crystal  symmetry  method  result
Zr2S  Pnnm  DFT (r2SCAN)  E_form -1.25 eV atom⁻¹
Ag2ZnSnTe2S2  Fmm2  r²SCAN+rVV10  cell volume per atom 26.8 Å^3/atom
Pb2GeO4  P42/mbc  hybrid DFT (HSE06)  calculated min. direct gap 2.89 eV
Gd3Rh2Tl3  P-62m, hexagonal  DFT (r2SCAN)  K0 79 GPa